Computed values

LaGdO2Br2 (P4mm)
functional: r2SCAN+rVV10 shifted to the HSE06 gap
n(0): 2.04
electronic dielectric constant: 4.16
refractive index n (λ = 589 nm): 2.08
static electronic birefringence: 0.056
refractive-index anisotropy at 589 nm: 0.059
reciprocal dispersive power: 37

Fr2PbF6 (P-3m1)
functional: r2SCAN shifted to the HSE06 gap + spin-orbit coupling
n(0): 1.59
electronic dielectric constant: 2.52
refractive index n (λ = 589 nm): 1.61
static electronic birefringence: 0.016
refractive-index anisotropy at 589 nm: 0.016
reciprocal dispersive power: 49

monoclinic LuBiO₃ (C2/c)
functional: r2SCAN shifted to the HSE06 gap
n(0): 2.14
electronic dielectric constant: 4.59
refractive index n (λ = 589 nm): 2.20
static electronic birefringence: 0.051
refractive-index anisotropy at 589 nm: 0.061
reciprocal dispersive power: 26

monoclinic Fe₃O₂F₄ (C2/m)
functional: r2SCAN+U shifted to the HSE06 gap
n(0): 1.97
electronic dielectric constant: 3.88
refractive index n (λ = 589 nm): 2.00
static electronic birefringence: 0.389
refractive-index anisotropy at 589 nm: 0.363
absorption threshold for vertical transitions at α = 1 μm⁻¹: 1.39 eV

monoclinic CsRb(ClO₃)₂ (C2/c)
functional: r2SCAN shifted to the HSE06 gap
n(0): 1.55
electronic dielectric constant: 2.40
refractive index n (λ = 589 nm): 1.56
static electronic birefringence: 0.142
refractive-index anisotropy at 589 nm: 0.149
reciprocal dispersive power: 58

orthorhombic palladium(II) fluoride (Pbca)
functional: r2SCAN shifted to the HSE06 gap
n(0): 2.06
electronic dielectric constant: 4.24
refractive index n (λ = 589 nm): 2.25
static electronic birefringence: 0.381
refractive-index anisotropy at 589 nm: 0.455
absorption threshold for vertical transitions at α = 1 μm⁻¹: 2.74 eV

Na2Ca3PuO6 (C2/m)
functional: r2SCAN shifted to the HSE06 gap
n(0): 1.82
electronic dielectric constant: 3.30
refractive index n (λ = 589 nm): 1.84
static electronic birefringence: 0.071
refractive-index anisotropy at 589 nm: 0.080
reciprocal dispersive power: 41

trigonal IrSeBr (P3m1)
functional: r2SCAN+rVV10 shifted to the HSE06 gap
n(0): 3.00
electronic dielectric constant: 9.02
refractive index n (λ = 589 nm): 3.50
static electronic birefringence: 0.482
refractive-index anisotropy at 589 nm: 0.537
absorption threshold for vertical transitions at α = 1 μm⁻¹: 2.31 eV